reaction Ir(EtCp)(cod)* + O* → Ir(cod)* + cyclo[C(CH2CH3)(O)CHCHCHCH]* on Ir(100), cod: 1,5-cyclooctadiene by harmonic transition-state theory on optB88-vdW//rev-vdW-DF2 (remark: the same calculation in rev-vdW-DF2 missed its lab check on barriers; the path may rise further; only an estimate, as no saddle converged) => 200 °C forward rate constant per site at unit coverages, log10(k/s⁻¹) 7.8, 300 °C forward rate constant per site at unit coverages, log10(k/s⁻¹) 8.6, 400 °C forward rate constant per site at unit coverages, log10(k/s⁻¹) 9.2, log10 of the reverse rate constant in s⁻¹ at 300 °C, per site at unit coverages -18.3
the reaction RuO(dmbd)* → Ru(dmbd)* + O* on Ru(10-11), dmbd: 2,3-dimethylbutadiene by harmonic transition-state theory on r²SCAN+rVV10//rev-vdW-DF2 (remark: the same calculation in rev-vdW-DF2 missed its lab check on barriers) => log10 of the forward rate constant in s⁻¹ at 200 °C 12.4, log10 of the forward rate constant in s⁻¹ at 300 °C 12.5, log10 of the forward rate constant in s⁻¹ at 400 °C 12.5, log10 of the reverse rate constant in s⁻¹ at 300 °C, per site at unit coverages 10.9
reaction AlH3(N(CH3)3)* → AlH3* + N(CH3)3* on Al/Ni-terminated NiAl(110) precovered with 3.7 (Cp) per nm², 1.64 nm² surface supercell by harmonic transition-state theory on r²SCAN+rVV10//rev-vdW-DF2 (remark: the same calculation in rev-vdW-DF2 missed its lab check on clean surfaces' barriers; the layer rearranges into a higher form than its reference, and a lower one may exist; only an estimate, as no saddle converged; may be too fast, as any rise to the separated fragments isn't counted) => log10 of the forward rate constant in s⁻¹ at 200 °C 5.0, log10 of the forward rate constant in s⁻¹ at 300 °C 6.6, log10 of the forward rate constant in s⁻¹ at 400 °C 7.8
reaction Rh(EtCp)(chd)* + H* → Rh(chd)* + EtCpH* on Rh(211) precovered with 11.2 H per nm², 1.78 nm² cell, EtCpH: 1-ethylcyclopentadiene, chd: 1,3-cyclohexadiene by harmonic transition-state theory on optB88-vdW//rev-vdW-DF2 (remark: the same calculation in rev-vdW-DF2 missed its lab check on clean surfaces' barriers; an earlier saddle may be higher; may be too fast, as any rise to the separated fragments isn't counted) => 200 °C forward rate constant per site at unit coverages, log10(k/s⁻¹) 7.2, 300 °C forward rate constant per site at unit coverages, log10(k/s⁻¹) 8.4, 400 °C forward rate constant per site at unit coverages, log10(k/s⁻¹) 9.3
Mo(CO)6(ads) → Mo(CO)5(ads) + CO(ads) on H-covered Mo(321), initial H coverage 10.8 atoms nm⁻², 1.67 nm² of surface per periodic cell by harmonic transition-state theory on r²SCAN+rVV10//rev-vdW-DF2 (remark: the same calculation in rev-vdW-DF2 missed its lab check on clean surfaces' barriers; it may split as it lands; the saddle has no imaginary mode on a rigid slab; may be too fast, as any rise to the separated fragments isn't counted) => log10 of the forward rate constant in s⁻¹ at 200 °C 12.0, log10 of the forward rate constant in s⁻¹ at 300 °C 12.0, log10 of the forward rate constant in s⁻¹ at 400 °C 12.1
reaction Hf(NH2)(Cp)* → Hf(Cp)* + NH2* on Hf/N-terminated HfN(100) by harmonic transition-state theory on r²SCAN+rVV10//rev-vdW-DF2 (remark: the same calculation in rev-vdW-DF2 missed its lab check on barriers) => log10 of the forward rate constant in s⁻¹ at 200 °C -3.3, log10 of the forward rate constant in s⁻¹ at 300 °C -0.5, log10 of the forward rate constant in s⁻¹ at 400 °C 1.5, log10 of the reverse rate constant in s⁻¹ at 300 °C, per site at unit coverages 9.5
the reaction WH2Cp2* + H* → WH2(Cp)* + CpH* on W(110) by harmonic transition-state theory on optB88-vdW//rev-vdW-DF2 (remark: the same calculation in rev-vdW-DF2 missed its lab check on barriers; an adsorbate's ring lies on the surface, and has nearly left its metal; the saddle is only one stage's, and another may be higher; the barrier may be far too high, as the path may not begin at the reactant's lowest pose; DFT didn't follow the whole path) => 200 °C forward rate constant per site at unit coverages, log10(k/s⁻¹) -1.9, 300 °C forward rate constant per site at unit coverages, log10(k/s⁻¹) 0.7, 400 °C forward rate constant per site at unit coverages, log10(k/s⁻¹) 2.5
step AlH(CH<sub>3</sub>)<sub>2</sub>* → AlH(CH<sub>3</sub>)* + CH<sub>3</sub>* on the (001) surface of η2-CuAl (b < c < a) with Al/Cu termination by harmonic transition-state theory on rev-vdW-DF2 (remark: this method missed its lab check on barriers; no saddle was found on the path) => log10 of the forward rate constant in s⁻¹ at 200 °C 12.0, log10 of the forward rate constant in s⁻¹ at 300 °C 12.5, log10 of the forward rate constant in s⁻¹ at 400 °C 12.8, log10 of the reverse rate constant in s⁻¹ at 300 °C, per site at unit coverages 8.8, log10 γ at 300 °C, γ = reaction probability per gas-surface collision 0.0
the reaction Ta(HCl)NCl3* → TaNCl3* + HCl* on N-terminated ε-TaN(10-11) by harmonic transition-state theory on r²SCAN+rVV10//rev-vdW-DF2 (remark: the same calculation in rev-vdW-DF2 missed its lab check on barriers; a reactant or product has no intact minimum) => log10 of the forward rate constant in s⁻¹ at 200 °C 11.4, log10 of the forward rate constant in s⁻¹ at 300 °C 11.7, log10 of the forward rate constant in s⁻¹ at 400 °C 12.0
reaction Cu(hfac)(vtms)* → Cu(CF3C(O)CC(CF3)O)(vtms)* + H* on Cu(111), hfac: hexafluoroacetylacetonate, vtms: vinyltrimethylsilane, SiC5H12 by harmonic transition-state theory on rev-vdW-DF2 (remark: this method missed its lab check on barriers) => log10 of the forward rate constant in s⁻¹ at 200 °C -8.8, log10 of the forward rate constant in s⁻¹ at 300 °C -5.1, log10 of the forward rate constant in s⁻¹ at 400 °C -2.5, log10 of the reverse rate constant in s⁻¹ at 300 °C, per site at unit coverages -1.5, log10 γ at 300 °C, γ = reaction probability per gas-surface collision -12.3
elementary step CH<sub>2</sub>CCH* → CHCCH* + H* at the N/Ti-terminated (100) surface of TiN by harmonic transition-state theory on rev-vdW-DF2 (remark: this method missed its lab check on barriers) => log10 of the forward rate constant in s⁻¹ at 200 °C -5.9, log10 of the forward rate constant in s⁻¹ at 300 °C -2.6, log10 of the forward rate constant in s⁻¹ at 400 °C -0.3, log10 of the reverse rate constant in s⁻¹ at 300 °C, per site at unit coverages 7.7
CHCHC* → CHC* + CH* on the Al/Cu-terminated θ-CuAl<sub>2</sub>(101) surface by harmonic transition-state theory on RPBE//rev-vdW-DF2 => log10 of the forward rate constant in s⁻¹ at 200 °C -2.8, log10 of the forward rate constant in s⁻¹ at 300 °C 0.0, log10 of the forward rate constant in s⁻¹ at 400 °C 1.9, log10 of the reverse rate constant in s⁻¹ at 300 °C, per site at unit coverages 9.0
SiHCl<sub>3</sub>* dissociation to SiCl<sub>3</sub>* and H* on the Ni/Si-terminated NiSi(111) surface at a preadsorbed CO coverage of 8.6 nm⁻², 1.16 nm² surface supercell by harmonic transition-state theory on rev-vdW-DF2 (remark: this method missed its lab check on clean surfaces' barriers; the surface itself rearranges; may be too fast, as any rise to the separated fragments isn't counted) => log10 of the forward rate constant in s⁻¹ at 200 °C -8.4, log10 of the forward rate constant in s⁻¹ at 300 °C -5.0, log10 of the forward rate constant in s⁻¹ at 400 °C -2.5, common logarithm of the reaction probability per surface collision from the gas phase at 300 °C, layer blocking not included -18.2
acetylacetonate transfer from adsorbed Zn(acac) to the Pt(111) surface to leave a bare Zn adatom, acac: acetylacetonate by harmonic transition-state theory on r²SCAN+rVV10//rev-vdW-DF2 (remark: the same calculation in rev-vdW-DF2 missed its lab check on barriers) => log10 of the forward rate constant in s⁻¹ at 200 °C 0.6, log10 of the forward rate constant in s⁻¹ at 300 °C 2.8, log10 of the forward rate constant in s⁻¹ at 400 °C 4.4, log10 of the reverse rate constant in s⁻¹ at 300 °C, per site at unit coverages 11.0
RhF<sub>3</sub>* dissociation to RhF<sub>2</sub>* and F* on the Al/Rh-terminated RhAl(110) surface at a preadsorbed Cl coverage of 3.0 nm⁻², 1.01 nm² surface supercell by harmonic transition-state theory on r²SCAN+rVV10//rev-vdW-DF2 (remark: the same calculation in rev-vdW-DF2 missed its lab check on clean surfaces' barriers; the saddle has no imaginary mode on a rigid slab; the saddle is mainly another motion than the bond's breaking; further bonds break past the saddle) => log10 of the forward rate constant in s⁻¹ at 200 °C 10.1, log10 of the forward rate constant in s⁻¹ at 300 °C 10.8, log10 of the forward rate constant in s⁻¹ at 400 °C 11.3, log10 of the reverse rate constant in s⁻¹ at 300 °C, per site at unit coverages 6.5
elementary step Al(C<sub>2</sub>H<sub>5</sub>)<sub>2</sub>Cl* → Al(C<sub>2</sub>H<sub>5</sub>)<sub>2</sub>* + Cl* at the Al/Ru-terminated (110) surface of RuAl by harmonic transition-state theory on rev-vdW-DF2 (remark: this method missed its lab check on barriers) => log10 of the forward rate constant in s⁻¹ at 200 °C 10.3, log10 of the forward rate constant in s⁻¹ at 300 °C 10.8, log10 of the forward rate constant in s⁻¹ at 400 °C 11.2, log10 of the reverse rate constant in s⁻¹ at 300 °C, per site at unit coverages 11.2, log10 γ at 300 °C, γ = reaction probability per gas-surface collision 0.0